Computed values

A Sb-on-P substitution (SbP) (site 2 of 2) in CaN4P2 in Cc (1 of 8 replaced) was studied in rev-vdW-DF2 (remark: doubtful: it includes the strain energy of another functional's geometry), where its substitution energy equals 4.15 eV.
Within HSE06, a Ni-on-vanadium substitution (Ni_V) (site 3 of 3) in N2VW in P3m1 (1 of 12 replaced) is found to have a substitution energy of 3.63 eV.